r2SCAN predicts that an interstitial Sc atom (Sc_i) in Nb4N5 (I4/m) (remark: with one Nb atom pushed out of its site, with the framework broken) has a binding energy of a single interstitial Sc atom of 2.63 eV.